Simulation summary

With DFT-HSE06, we obtain for an O vacancy in the interfacial region of orthorhombic HfO2(100) on amorphous Al2O3 (2.1 Å into the orthorhombic HfO2 from interface 2, at a site bonded to 3 Hf) (remark: one site in one model; this method missed its lab check) a trap level E_t(+2/+1) referenced to E_V of orthorhombic HfO2 of 3.64 eV, a thermodynamic (+2/+1) charge-state transition level below the CB minimum of orthorhombic-phase HfO2 of 2.39 eV, a +2/+1 CTL referenced to the VBM of amorphous Al2O3 of 3.12 eV, a CTL (+2/+1) depth below the a-Al2O3 CBM of 2.32 eV, a trap level E_t(+1/0) referenced to E_V of orthorhombic HfO2 of 3.95 eV and a thermodynamic (+1/0) charge-state transition level below the CB minimum of orthorhombic-phase HfO2 of 2.08 eV.